First-principles data

| compound | case | functional | remark | barrier to hop into a neighbouring Ti vacancy [eV] |
|---|---|---|---|---|
| Pt on Ti's site in amorphous TiSi | mean over sites | RPBE on r²SCAN geometries | not checked against measurements; a learned potential made the glass; sites were chosen for an easy hop of the host's atom | 0.55 |
| substitutional Pd on the Ti site in amorphous Ti₃₅Al₁₅N₅₀ | averaged over the different sites | PBEsol on r²SCAN geometries | not checked against measurements; a learned potential made the glass; some hops end in hardly any well; sites were chosen for an easy hop of the host's atom | 0.54 |